{"compound": "the aqueous cleavage of the Si-Si bond of SiH(SiH3)F-SiH3 (a cluster model of silicon) by acid hydrolysis with H3O⁺", "system": "3 further explicit waters, etchant at 1 mol/L, associative path", "method": "ωB97M-V/C-PCM//B3LYP-D4", "remark": "this method missed its lab check; the change with temperature is unreliable; probably too high, as the hydronium must stay beside the bond", "base-10 logarithm of the per-bond Eyring rate in s⁻¹ at 80 °C and an etchant concentration of 1 mol L⁻¹": -16.1, "base-10 logarithm of the per-bond Eyring rate in s⁻¹ at 160 °C and an etchant concentration of 1 mol L⁻¹": -12.7}
{"compound": "breaking of the In-N bond in a cluster model of InN, In(OH)2(H2O)-NHIn(OH)2(H2O), on reaction with H3PO4 in the aqueous phase", "system": "3 added explicit waters, c(etchant) = 1 mol/L, via initial addition of the new group to the metal", "method": "LC-ωPBE-D3(BJ)/SMD//B3LYP-D4", "remark": "this method missed its lab check; the metal has fewer neighbors than in many solids, so may react far more easily than its film; the metal may hold too few waters; ωB97M-V's barriers on metals are below measured ones; forms with a further bridge, which can be much lower, were left out", "base-10 logarithm of the per-bond Eyring rate in s⁻¹ at 25 °C and an etchant concentration of 1 mol L⁻¹": -1.3}
{"compound": "aqueous cleavage of the Si-C bond of SiF3-CH2SiH3 (a cluster model of SiC or SiCO) by water (helped by NH3)", "system": "3 extra explicit H2O, [etchant] = 1 M, associative pathway", "method": "r²SCAN-D4/SMD//B3LYP-D4", "remark": "this method missed its lab check; the change with temperature is unreliable", "base-10 logarithm of the per-bond Eyring rate in s⁻¹ at 80 °C and an etchant concentration of 1 mol L⁻¹": -5.2}
{"compound": "oxidation of the Si-Si linkage in SiH2(SiH3)-SiH3 (a molecular model of silicon) in aqueous media with H2O2 as the oxidant", "system": "with 1 more explicit water and 1 M etchant, oxidation over multiple steps", "method": "r²SCAN-D4/SMD//B3LYP-D4", "remark": "this method missed its lab check; the change with temperature is unreliable", "base-10 logarithm of the per-bond Eyring rate in s⁻¹ at 80 °C and an etchant concentration of 1 mol L⁻¹": -8.2}